{"compound": "Ni3Fe2Mn", "space_group": "C2/m", "system": "(100) face, 11.1 Å thick layer", "method": "DFT-PBEsol", "remark": "doubtful: the cells may be in different spin or electronic states, so their differences needn't come from the stated change", "spin polarisation near the Fermi level [%]": -26.65, "largest spin moment on one atom [μB]": 2.775}
{"compound": "AlZn4Pt2Si", "system": "(11-20)-oriented slab, thickness: approx. 10 Å, indexing: ordered cell", "method": "hybrid DFT (HSE06)", "remark": "doubtful", "density of states within about 0.2 eV of the Fermi level [states/eV per atom]": 0.203}
{"compound": "CdI2-type SiS2", "system": "Nb-for-Si substitution, 6.25% Nb-doped", "method": "DD-r²SCANH", "net spin moment of the cell [μB]": 1, "largest spin moment on one atom [μB]": 0.592}
{"compound": "AlCuBaSi2", "space_group": "I-4m2", "system": "As-for-Si substitution, substitution level 1/10", "method": "optB88-vdW", "density of states within about 0.4 eV of the Fermi level [states/eV per atom]": 0.333}
{"compound": "MgZnO2", "space_group": "Pmc21", "method": "HSE06@PBE", "computed widest gap near the Fermi level [eV]": 3.893, "computed gap between filled and empty levels [eV]": 3.893, "experiment": "Mg0.5Zn0.5O (alloy): band gap 4.5 eV (film, metastable solid solution)"}
{"compound": "NbMoS3Se", "space_group": "Cm", "system": "sheet, 1 layer", "method": "HSE06+D3(BJ)", "remark": "doubtful: this k-mesh is coarse for a metal", "ionization potential [eV]": 6.19}
{"compound": "Cs3MnI5", "space_group": "I4/mcm", "system": "neutral Cs vacancy (11-fold site), 36-atom cell, from the pure elements", "method": "hybrid DFT (HSE06)", "remark": "doubtful: it includes the strain energy of another functional's geometry", "formation energy [eV]": 4.56}
{"compound": "Mg3Sr4", "space_group": "I4/mmm", "system": "(101) face, 8.1 Å thick layer", "method": "DFT (LDA)", "work function [eV]": 2.70}
{"compound": "Rh4CuAl3", "space_group": "Pmmm", "system": "Co substituting for Rh (next to 8 Al and 6 Rh), 1 in 16", "method": "DFT (r2SCAN)", "substitution energy [eV]": 1.45}
{"compound": "Al4InZn3La2", "space_group": "P-4m2", "method": "DFT (r2SCAN)", "lattice constant a [Å]": 4.334, "lattice constant c [Å]": 11.04}
{"compound": "Ag2NiPd3V6", "space_group": "C2/m", "method": "MACE-MPA-0 (machine-learned potential)", "transverse speed of sound in a polycrystal [km/s]": 2.666, "elastic Debye temperature [K]": 367.1}
{"compound": "V3HfC4", "space_group": "R-3m", "system": "neutral Hf-on-vanadium antisite defect (site 1 of 2), 32-atom supercell", "method": "DFT-PBEsol", "density of states within about 0.4 eV of the Fermi level [states/eV per atom]": 0.412}
{"compound": "Co5CuAl6", "space_group": "Cmmm", "method": "DFT (r2SCAN)", "remark": "doubtful: it includes the strain energy of another functional's geometry", "formation energy [eV/atom]": -0.51}
{"compound": "Ga4Co5Mg", "space_group": "P4/mmm", "system": "(110) face, 6.1 Å thick layer", "method": "DFT (r2SCAN)", "density of states within about 0.2 eV of the Fermi level [states/eV per atom]": 0.495, "spin polarisation near the Fermi level [%]": -29.54, "largest spin moment on one atom [μB]": 1.578}
{"compound": "IrRhZnGa", "space_group": "F-43m", "method": "r²SCAN+SOC", "density of states within about 0.4 eV of the Fermi level [states/eV per atom]": 0.268}
{"compound": "Al2PdPt2MnTi2", "space_group": "P-4m2", "method": "BEEF-vdW", "density of states within about 0.4 eV of the Fermi level [states/eV per atom]": 0.547}
{"compound": "YAsO", "space_group": "Cm", "method": "TM", "density of states within about 0.4 eV of the Fermi level [states/eV per atom]": 0.141}
{"compound": "Au4Cs2AsP", "space_group": "Amm2", "method": "DFT (r2SCAN)", "electron effective mass [m_e]": 0.21}
{"compound": "Mo2Zr2SiGe", "space_group": "P2_1/m", "method": "hybrid DFT (HSE06)", "remark": "doubtful: it includes the strain energy of another functional's geometry", "formation energy [eV/atom]": -0.75}
{"compound": "CsI2Br", "space_group": "Pnma", "system": "neutral Br vacancy, 32-atom cell", "method": "evGW@r²SCAN", "computed widest gap near the Fermi level [eV]": 3.275, "computed gap between filled and empty levels [eV]": 3.275}
{"compound": "HgTeSe2", "space_group": "C2/m", "system": "sheet, 5 layers", "method": "HSE06+D3", "ionization potential [eV]": 5.45}
{"compound": "RhOsSrBaO6", "space_group": "R3", "method": "WC", "density of states within about 0.4 eV of the Fermi level [states/eV per atom]": 0.409, "spin polarisation near the Fermi level [%]": 29.12, "largest spin moment on one atom [μB]": 1.493}
{"compound": "NiBiSe", "system": "(001) film, about 9 Å thick", "method": "BEEF-vdW", "work function [eV]": 4.44}
{"compound": "PdV3Nb5", "space_group": "Imm2", "method": "DFT (r2SCAN)", "density of states within about 0.4 eV of the Fermi level [states/eV per atom]": 0.997, "energy of mixing from Nb8Pd and V8Pd in the I4/mmm structure [meV/atom]": 40.48}
{"compound": "FeNi3", "space_group": "P4/mmm", "system": "(110) face, 7.0 Å thick layer", "method": "HSE12s", "remark": "doubtful: it includes the strain energy of another functional's geometry", "surface energy [J/m2]": 0.73}
{"compound": "NiZrHf2", "space_group": "P4/mmm", "method": "TM", "density of states within about 0.4 eV of the Fermi level [states/eV per atom]": 0.983}
{"compound": "NiPd2Sc", "space_group": "P4/mmm", "system": "Cu-for-Ni substitution, 25% Cu-doped", "method": "DFT (r2SCAN)", "density of states within about 0.4 eV of the Fermi level [states/eV per atom]": 0.586, "spin polarisation near the Fermi level [%]": -33.84, "net spin moment of the cell [μB]": 0.783, "largest spin moment on one atom [μB]": 0.340}
{"compound": "HfY2CaP4", "space_group": "P2/m", "system": "neutral Ca vacancy defect, 32-atom supercell", "method": "DFT (r2SCAN)", "mean outward shift of the defect site's first shell of neighbours [Å]": -0.033, "largest shift of a host atom [Å]": 0.068}
{"compound": "CrSrBaO4", "space_group": "P2_1/m", "method": "DFT-PBEsol", "magnetic moment [μB/atom]": 0.29}
{"compound": "Sn2Ir2Ba", "space_group": "Cmme", "system": "Rh-for-Ir substitution (4-fold site), substitution level 1/12", "method": "DFT-PBEsol", "substitution energy [eV]": -0.54}
{"compound": "InAu2Hf2", "space_group": "P4_2/mnm", "system": "(101) face, 10.2 Å thick layer", "method": "vdW-DF-cx", "remark": "doubtful: it includes the strain energy of another functional's geometry", "surface energy [J/m2]": 1.92}
{"compound": "monoclinic VInO4", "space_group": "C2/m", "system": "Te-for-In substitution (site 1 of 2), 25% Te-doped", "method": "hybrid DFT (HSE06)", "computed widest gap near the Fermi level [eV]": 1.742, "computed gap between filled and empty levels [eV]": 1.742, "net spin moment of the cell [μB]": 1, "largest spin moment on one atom [μB]": 0.175}